DFT results

MgLaAgSi2 (I-4m2); r2SCAN; density of states within about 0.2 eV of the Fermi level: 0.420 states/eV per atom; Drude plasma energy (along c): 3.297 eV; resistivity times mean free path, ρλ (mean over directions): 25.61 10⁻¹⁶ Ω m²; resistivity times mean free path, ρλ (in the basal plane): 28.68 10⁻¹⁶ Ω m²; resistivity times mean free path, ρλ (along c): 21.09 10⁻¹⁶ Ω m²
ZnPtPd2 (P4/mmm); LDA; density of states within about 0.2 eV of the Fermi level: 0.922 states/eV per atom
CeHI2 (P63/mmc); SCAN+rVV10; density of states within about 0.2 eV of the Fermi level: 1.538 states/eV per atom; spin polarisation near the Fermi level: 100 %; largest spin moment on one atom: 0.957 μB
SrCa3Ge4 (Cm), -1% uniaxial strain along [100]; PBEsol; density of states within about 0.2 eV of the Fermi level: 0.432 states/eV per atom; energy relative to the unstrained cell: 0.614 meV/atom; uniaxial stress, positive in tension: -0.838 GPa
Au2Al (I4/mcm), same cell size and shape as Au2In; WC (remark: doubtful); density of states within about 0.2 eV of the Fermi level: 0.318 states/eV per atom
Zr2S2SeTe (P3m1); rev-vdW-DF2; density of states within about 0.2 eV of the Fermi level: 0.226 states/eV per atom; shear modulus (Hill average): 22.02 GPa; Young's modulus (Hill average): 54.57 GPa; elastic constant C11: 105.9 GPa; elastic constant C12: 24.65 GPa; elastic constant C13: 12.20 GPa
TaWSe2Te2 (P-6m2); optB88-vdW; density of states within about 0.2 eV of the Fermi level: 0.636 states/eV per atom; shear modulus (Hill average): 20.02 GPa; Young's modulus (Hill average): 51.48 GPa; elastic constant C11: 103.6 GPa; elastic constant C12: 42.02 GPa; elastic constant C13: 14.67 GPa
Fe2P-type Pd2Ge, (0001)-plane biaxial strain: +3%; AM05; density of states within about 0.2 eV of the Fermi level: 0.251 states/eV per atom
WNb2VC4 (Pmm2); r2SCAN; density of states within about 0.2 eV of the Fermi level: 0.718 states/eV per atom
Pd4AuIn (C2/m), at 6 GPa; PBEsol; density of states within about 0.2 eV of the Fermi level: 0.465 states/eV per atom
NbMoGe2 (Imm2); AM05; density of states within about 0.2 eV of the Fermi level: 0.629 states/eV per atom; mean Fermi velocity: 3.024 10⁵ m/s
Mn2C (Pnnm); HSE06 (remark: doubtful); density of states within about 0.2 eV of the Fermi level: 0.231 states/eV per atom; spin polarisation near the Fermi level: -54.98 %; largest spin moment on one atom: 3.132 μB
ZnZr3 (Pmmn); r2SCAN; density of states within about 0.2 eV of the Fermi level: 0.913 states/eV per atom
Pd2InAl (P4/mmm); HSE06; density of states within about 0.2 eV of the Fermi level: 0.244 states/eV per atom; shear modulus (Hill average): 49.43 GPa; Young's modulus (Hill average): 132.8 GPa; elastic constant C11: 192.8 GPa; elastic constant C12: 121.1 GPa; elastic constant C13: 114.9 GPa
VZrTa2Ge2 (I4mm); PBEsol; density of states within about 0.2 eV of the Fermi level: 0.549 states/eV per atom; shear modulus (Hill average): 48.30 GPa; Young's modulus (Hill average): 131.9 GPa; elastic constant C11: 200.3 GPa; elastic constant C12: 183.8 GPa; elastic constant C13: 96.67 GPa
Nb5Ru (P4/mmm), +1.6% uniaxial strain along [100], other dimensions held; r²SCAN+rVV10; density of states within about 0.2 eV of the Fermi level: 0.775 states/eV per atom